Simulation summary

crystal	system	method	remark	thermochemical threshold energy at 0 K [eV]
polar dissociation of an isolated TeH(CF3) molecule to Te(CF3)⁺ and H⁻ by electron impact	-	CCSD(T)//ωB97X-D3(BJ)	not checked against measurements	11.24
dissociative electron attachment to gas-phase RuH(CO) producing RuH⁻ and CO	-	PBE0-D3(BJ)//ωB97X-D3(BJ)	not checked against measurements	1.66
the gas-phase ion-pair formation e⁻ + AlH2(NEtMe) → AlH2⁻ + NEtMe⁺ (rearranged) + e⁻	-	B2GP-PLYP-D3(BJ)//ωB97X-D3(BJ)	not checked against measurements	8.28
gas-phase dissociative electron attachment e⁻ + InMe(CF3) → InMe + CF3⁻	-	B2GP-PLYP-D3(BJ)//ωB97X-D3(BJ)	not checked against measurements	-0.56
gas-phase DEA process e⁻ + S(OH) → S + OH⁻	-	r²SCAN-D4//ωB97X-D3(BJ)	not checked against measurements	1.70
gas-phase dissociative electron attachment e⁻ + TaEtCl3 → TaCl3⁻ + C2H5	-	r²SCAN-D4//ωB97X-D3(BJ)	not checked against measurements; a ground state's spin is unsure	1.29
gas-phase dissociative electron attachment e⁻ + Hthd → (CH3)3CCCHC(O)C(CH3)3 + OH⁻	parent molecule: 2,2,6,6-tetramethyl-3,5-heptanedione (enol)	r²SCAN-D4//ωB97X-D3(BJ)	not checked against measurements	3.40
gas-phase ion-pair formation e⁻ + AlCl(OEt) → AlCl⁻ + OEt⁺ (rearranged) + e⁻	-	ωB97M-V//ωB97X-D3(BJ)	not checked against measurements	8.83
gas-phase dissociative ionization e⁻ + GeCl3(OEt) → GeCl2(OEt)⁺ + Cl + 2 e⁻	-	PBE0-D3(BJ)//ωB97X-D3(BJ)	not checked against measurements	11.75
gas-phase dissociative electron attachment e⁻ + pyrrolidine → NC4H8⁻ + H	-	CCSD(T)//ωB97X-D3(BJ)	not checked against measurements	3.25
dissociative electron attachment to gas-phase MnO(OH)2 yielding O⁻ and Mn(OH)2	-	CCSD(T)//ωB97X-D3(BJ)	not checked against measurements; some of this molecule's thresholds have a large triples correction; spin-contaminated	1.68
gas-phase dissociative electron attachment e⁻ + SiMe2(nPr) → SiMe2 + nPr⁻	-	CCSD(T)//ωB97X-D3(BJ)	not checked against measurements	2.53
gas-phase dissociative ionization e⁻ + SbMe2(iPr) → SbMe2⁺ + iPr + 2 e⁻	-	PBE0-D3(BJ)//ωB97X-D3(BJ)	not checked against measurements	9.66
dissociative electron attachment to gas-phase ReO3Cl yielding Cl⁻ and ReO3	-	r²SCAN-D4//ωB97X-D3(BJ)	not checked against measurements	0.82
gas-phase dissociative ionization e⁻ + BH2(SMe) → BH2⁺ + SMe + 2 e⁻	-	ωB97M-V//ωB97X-D3(BJ)	not checked against measurements	12.97
gas-phase ion-pair formation e⁻ + SiPh(OMe) → Si(OMe)⁺ + Ph⁻ + e⁻	-	CCSD(T)//ωB97X-D3(BJ)	not checked against measurements	8.81